DFT results

Calculations on a TaMoN(11-20) slab (R3m) (5.9 Å slab) with HSE06 (remark: doubtful: it includes the strain energy of another functional's geometry) yield a surface energy of 2.63 J/m2.
Calculations on an Ag7Cu2(100) slab (P-1) (14.4 Å slab) with MEAM (force field) (remark: doubtful: a label or description may not fit the structure that was computed) yield a surface energy of 0.96 J/m2.
Calculations on a Hf3In4(110) slab (P4/mbm) (14.3 Å slab) with LDA (remark: doubtful: it includes the strain energy of another functional's geometry) yield a surface energy of 1.27 J/m2.
With HISS, we obtain for a Mg4La2PtAg(010) slab (Amm2) (6.6 Å slab) (remark: doubtful: it includes the strain energy of another functional's geometry) a surface energy of 0.95 J/m2.